{"compound": "amorphous SiO2 surface bearing 4.1 OH groups per nm²", "system": "reaction O-H* + AlMe2(OiPr) → O-AlMe2* + iPrOH (AlMe2(OiPr) = isopropoxodimethylaluminium) at a full inhibitor layer of acetic acid (bound by AcOH + OH* → C2H3O2* + H2O; 3.4 per nm²), A = 1.45 nm², P = 10 Pa", "method": "transition-state theory on HSE06-D3(BJ)//r2SCAN+rVV10", "remark": "not checked against measurements; one patch of a glass that a learned potential made; the slab has a lower form; with estimated vibrations", "Arrhenius activation energy of the reaction from the adsorbed state at 250 °C [eV]": 1.00, "log10 of the forward rate constant from the adsorbed state (s⁻¹) at 250 °C": 3.4, "base-10 logarithm of the reverse rate coefficient in s⁻¹ at 250 °C": 5.7, "log10 of the reactive sticking probability at 250 °C": -4.1}
{"compound": "monoclinic HfO2", "space_group": "P21/c", "system": "interstitial Fe, charge +3, spin 3/2, about Ci symmetry, nucleus: O with 3 Hf at 2.07 to 2.08 Å, 3.63 Å from the atom with the most spin, mean of 2 alike", "method": "PBEsol on HSE06 geometries", "isotropic part of the ¹⁷O hyperfine tensor [MHz]": -0.61, "uniaxial hyperfine constant b of the oxygen-17 nucleus (A∥ = a + 2b) [MHz]": -0.62, "spin density integrated over the atom's Voronoi cell [electrons]": 0.008}
{"compound": "a-InGaZnO4 obtained at a quenching rate of 3 K ps⁻¹", "system": "O atom (bonded to 2 In, 1 Ga and 1 Zn; 3.10 Å from the defect) at interstitial H (charge -1; as H on metal; nearest metals Zn at 1.6 Å, Zn at 1.8 Å, Ga at 3.0 Å, Zn at 3.4 Å and Zn at 3.4 Å)", "method": "HSE06 on r2SCAN geometries", "remark": "such values missed their lab check; a learned potential made the glass; usually not the lowest form at this charge; includes a lasting rearrangement of the glass", "¹⁷O quadrupole coupling constant (C_Q) [MHz]": -2.68}
{"compound": "an adatom of K on free-standing monolayer 1T-PtS2", "method": "HSE06", "ground-state charge for electron chemical potential at midgap [e]": 1, "largest stable q (signed) [e]": 1, "smallest stable q (signed) [e]": 0.00}
{"compound": "Si", "system": "Cl in an interstitial position (Cl_i), most favourable atomic arrangement for each defect charge", "method": "HSE06", "remark": "a charge isn't stable at this strain", "charge transition level ε(+1/0) relative to the VBM at +2% biaxial strain in the (001) plane, most favorable defect orientation [eV]": 0.871}
{"compound": "N dangling bond bonded to three Ga, close to the interface of SiO2 on polar GaN faces", "system": "0.8 Å into the GaN from interface 2, the N face, (000-1), of GaN against SiO2, total charge 0, reaction: N• + H2 → N-H + H", "method": "RPBE", "remark": "one path at one site in one model; not checked against measurements", "total-energy change from initial to final state [eV]": -0.18}
{"compound": "gas-phase reaction MoO2Br2 + Si(OSiH3)3 → MoO2Br + SiBr(OSiH3)3", "system": "second reactant: a molecular model of an E′ centre, which is a threefold Si with an unpaired electron; surface modeled: silica", "method": "ωB97M-V//ωB97X-D3(BJ)", "remark": "not checked against measurements; the pair has a much lower bound form, so the molecule may stay on the site instead", "enthalpy change from reactants to products at 298 K [kJ/mol]": -98.9, "reaction free energy ΔG at 100 °C and 1 bar [kJ/mol]": -98.6, "reaction free energy ΔG at 200 °C and 1 bar [kJ/mol]": -98.7, "reaction free energy ΔG at 300 °C and 1 bar [kJ/mol]": -98.9, "reaction free energy ΔG at 400 °C and 1 bar [kJ/mol]": -99.1}
{"compound": "reaction Ru(EtCp)2* → Ru(cyclo[C(CHCH3)CHCHCHCH])(EtCp)* + H* on Ru(0001) precovered with 5.0 H per nm²", "system": "A = 1.59 nm²", "method": "rev-vdW-DF2", "remark": "this method missed its lab check on clean surfaces' barriers; the search may have missed a lower arrangement of the layer; any barrier to entering the layer is left out", "E_TS − E(gas-phase reactant) [eV]": -0.95}
{"compound": "O3 on the (211) surface of iridium", "method": "optB88-vdW//rev-vdW-DF2", "remark": "the same calculation in rev-vdW-DF2 missed its lab check on binding energies; a stray imaginary mode, so a lower structure may lie near; some starts fell apart, so it may be short-lived", "ΔG_ads (harmonic approximation, 200 °C, 10 Pa) [eV]": -2.51, "ΔG_ads (harmonic approximation, 300 °C, 10 Pa) [eV]": -2.28, "ΔG_ads (harmonic approximation, 400 °C, 10 Pa) [eV]": -2.06}
{"compound": "amorphous In-Ga-Zn oxide (In:Ga:Zn = 1:4:1)", "system": "21 non-hydroxyl O atoms (those within 4 Å of the defect) at an O vacancy holding two H (charge +2; as one H on metal and a hydroxyl; the missing O was bonded to 3 Ga; nearest metals Ga at 1.8 Å, Ga at 2.4 Å, Ga at 2.8 Å, Ga at 2.9 Å and Ga at 3.1 Å)", "method": "r²SCAN", "remark": "not checked against measurements; a learned potential made the glass; without the cell's charged background, about 0.2 eV higher per unit of positive charge", "mean O 1s binding energy shift in the initial-state approximation, relative to the same atoms without the defect [eV]": 0.14}
{"compound": "C3H4N2 binding to [Pd(H2O)4]²⁺ in water (giving [Pd(C3H4N2)(H2O)3]²⁺ + H2O)", "system": "ligand, in any protonation state: imidazole", "method": "ωB97M-V/SMD//B3LYP-D4 with 12 explicit outer waters plus a DLPNO-CCSD(T) correction found without them", "remark": "the same calculation in ωB97M-V/SMD missed its lab check; the method's mean absolute error on like measurements is 2.3 log units; a structure keeps a stray imaginary mode", "log10 of the stability constant at 25 °C": 12.8}
{"compound": "Ru(CO)3* dissociation to Ru(CO)2* + CO* on RuAl(100)-Al", "method": "harmonic transition-state theory on rev-vdW-DF2", "remark": "this method missed its lab check on barriers", "log₁₀ of the forward rate constant k_f (s⁻¹) at 200 °C": -3.7, "log₁₀ of the forward rate constant k_f (s⁻¹) at 300 °C": -0.9, "log₁₀ of the forward rate constant k_f (s⁻¹) at 400 °C": 1.1, "log10 of the backward rate constant in site⁻¹ s⁻¹ at 300 °C and unit coverages": 6.5}